First-principles data

Q: What does r²SCAN-L give for NbTaAu5AgS8 in P-4m2, #115?
A: The harmonic mean of the directional hole effective masses is 0.589 m₀ and the mixing energy relative to Ag6TaNbS8 and Au6TaNbS8 in the P-4m2 structure is 1.869 meV atom⁻¹.